SiC [Pnnm] by r2SCAN -> formation energy 0.06 eV per atom [lab value: SiC (β, cubic, F-43m): formation enthalpy = -65 kJ/mol, or -0.337 eV/atom (298 K)]
In₄AuSb₅ [R3m] by PET-OMat-S (machine-learned potential) -> formation energy -0.05 eV per atom
K₃BO₃ [P6₃/m] by LDA -> formation energy -2.12 eV per atom
TaFeRh2 [P4/mmm] by PBEsol -> formation energy -0.43 eV per atom
Mg₃ScGaO₆ [R3m] by SOGGA (remark: doubtful: it includes the strain energy of another functional's geometry) -> formation energy -2.69 eV per atom
MgK₂ZnH₄F₂ [I4/mmm] by r2SCAN -> formation energy -1.23 eV per atom
TiTa₃N₄ [P-6m2] by PBEsol -> formation energy -1.27 eV per atom
W₃VSi₄ [Pmmm] by PET-OMat-S (machine-learned potential) -> formation energy 0.05 eV per atom